First-principles data

Task: estimate the DFT (LDA) result for A15 Mo₃Ge (Pm3̄n).
Answer: electronic DOS in a window of about ±0.4 eV centered on the Fermi energy 0.493 states/eV per atom

Q: What does hybrid DFT (HSE06) give for the neutral gallium self-interstitial in InGa₃P₃Sb (Pmm2) (32-atom supercell, elemental reference states) (remark: doubtful: it includes the strain energy of another functional's geometry)?
A: The E_form is 3.19 eV.

Q: What does hybrid DFT (HSE06) give for Sc₄Rh₅In(110) (P4/mmm) (9.1 Å thin film) (remark: doubtful: it includes the strain energy of another functional's geometry)?
A: The surface energy is 1.70 J/m2.

Q: What does DFT (PBEsol) give for a neutral germanium antisite on the silicon site in MoGeSi (P4/nmm) (24-site supercell)?
A: The electronic DOS in a window of about ±0.4 eV centered on the Fermi energy is 0.144 states/eV per atom.

Task: estimate the DFT (r2SCAN) result for neutral neon at an interstitial site in Sc₅Pd₄Ge₆ (C2/m) (30-atom supercell, elemental reference states).
Answer: E_form 2.81 eV

Task: estimate the PET-MAD-S 1.6 (machine-learned potential) result for Ti₃Ga(111) (Pm3̄m) (6.9 Å thin film).
Answer: surface energy 2.06 J/m2

Task: estimate the r2SCAN+SOC result for Rb₄BeP₂(112̄0) (R3̄m) (11.5 Å thin film) (remark: doubtful: it includes the strain energy of another functional's geometry).
Answer: surface energy 0.31 J/m2

Task: estimate the r2SCAN+D3(BJ) result for a freestanding sheet of VSn₂PtS₈ (Cm) (1 ML) (remark: doubtful).
Answer: ionization potential (IP) 6.16 eV

Q: What does SevenNet-0 (machine-learned potential) give for AlBN₂ (Pc)?
A: The ΔH_f is -1.17 eV per atom.

Q: What does r2SCAN+D3(BJ)-ATM give for VSiO₃(001) (C2/c) (9.9 Å thin film) (remark: not the ground state)?
A: The maximum local spin moment is 2.357 μ_B.

Task: estimate the MACE-MPA-0 (machine-learned potential) result for a neutral indium antisite on the arsenic site (site 4 of 8) in ordered In₀.₇₅Al₀.₂₅As (Cm) (48-atom supercell, elemental reference states).
Answer: E_form 1.52 eV

Q: What does DFT (PBEsol) give for LuY₂Co₉ (R3̄m)?
A: The electronic DOS in a window of about ±0.4 eV centered on the Fermi energy is 1.345 states/eV per atom, the spin polarization near the Fermi level is -53.37 % and the maximum local spin moment is 1.372 μ_B.

Q: What does DFT (r2SCAN) give for SrBe₂PAs (I4mm)?
A: The harmonic mean of the directional hole effective masses is 0.233 m₀.

Task: estimate the DFT (PBEsol) result for the neutral hydrogen self-interstitial in LiH₂SeI (Pmma) (40-atom supercell, elemental reference states).
Answer: E_form 1.33 eV

Q: What does DFT (PBEsol) give for CaMg5Y4 (P4/mmm)?
A: The ΔH_f is -0.10 eV per atom.

Task: estimate the DFT (r2SCAN) result for tellurium substituting for titanium in CaTi₂O₄ (Cmcm) (1 of 12 replaced).
Answer: electronic DOS in a window of about ±0.4 eV centered on the Fermi energy 0.360 states/eV per atom

Task: estimate the DFT (PBEsol) result for CaIn₂Ge₂ (P3̄m1).
Answer: electronic DOS in a window of about ±0.4 eV centered on the Fermi energy 0.159 states/eV per atom

Q: What does hybrid DFT (HSE06) give for La₃Mn₄Sn₄ (Immm) (remark: not the ground state; doubtful: it includes the strain energy of another functional's geometry)?
A: The ΔH_f is -0.57 eV per atom.

Q: What does PBEsol+U give for magnesium substituting for lithium in LiMnO₂ (lithium manganese(III) oxide) (Fddd) (1 of 8 replaced)?
A: The calculated maximum bandgap in the neighbourhood of the Fermi energy is 0.750 eV and the calculated ε(lowest unoccupied) − ε(highest occupied) is 0.750 eV.

Q: What does DFT (r2SCAN) give for TiMoSi(101̄0) (P6̄2m) (5.9 Å thin film)?
A: The mean distance to the closest neighbouring atom is 2.500 Å, the film thickness (nucleus to nucleus) is 4.217 Å and the shortest interatomic distance is 2.433 Å.

Task: estimate the TM result for a freestanding sheet of ScInS₃ (Cmc2₁) (N = 2 layers) (remark: doubtful).
Answer: average electron effective mass 0.82 m₀

Q: What does DFT (r2SCAN) give for phosphorus substituting for selenium (site 1 of 2) in Y₄ZnSe₃ (I4/mmm) (1 of 12 replaced)?
A: The electronic DOS in a window of about ±0.4 eV centered on the Fermi energy is 0.483 states/eV per atom.

Q: What does DFT (PBEsol) give for a neutral silver vacancy (site 1 of 2) in MnAu₁₂Ag₃ (P4/mmm) (32-site supercell)?
A: The electronic DOS in a window of about ±0.4 eV centered on the Fermi energy is 0.355 states/eV per atom, the spin polarization near the Fermi level is -11.78 %, the M_tot per cell is 9.093 μ_B and the maximum local spin moment is 4.197 μ_B.

Task: estimate the hybrid DFT (HSE06) result for BaNi₃(101̄0) (R3̄m) (11.7 Å thin film) (remark: doubtful: it includes the strain energy of another functional's geometry).
Answer: surface energy 1.23 J/m2

Task: estimate the DFT (PBEsol) result for Ba₆ZrO₈ (Fm3̄m).
Answer: cell volume per atom 20.3 Å³ per atom

Q: What does MS0 give for InGa₂Al₂P₅(010) (Cm) (7.8 Å thin film)?
A: The electron affinity (EA) is 4.01 eV.

Q: What does DFT (r2SCAN) give for ordered Si₀.₅Ge₀.₃Sn₀.₂ (Imm2)?
A: The lattice parameter a is 4.046 Å, the b is 4.049 Å and the lattice constant c is 28.79 Å.

Task: estimate the DFT (LDA) result for β-RbCrCl₃(110) (12.0 Å thin film) (remark: not the ground state).
Answer: maximum local spin moment 3.683 μ_B

Q: What does DFT (r2SCAN) give for a neutral Pd vacancy in ScPdSi (P31m) (27-atom cell, from the pure elements)?
A: The E_form is 2.74 eV.

Task: estimate the HSE06+D3(BJ) result for sulfur substituting for selenium (next to 3 Y) in La₃Y₂Se₆ (C2/m) (1 of 18 replaced).
Answer: substitutional energy -0.48 eV

Q: What does HSEsol give for the neutral germanium self-interstitial in ordered Ge₀.₇₅Si₀.₂₅ (R3̄) (64-site supercell) (remark: doubtful: the cell, or its vacuum, may be too small for this result)?
A: The electronic DOS in a window of about ±0.4 eV centered on the Fermi energy is 0.197 states/eV per atom.

Task: estimate the DFT (r2SCAN) result for the (11-20) surface of Sc4Ir3Ag (R-3m) (9.1 Å film).
Answer: surface energy 1.60 J/m2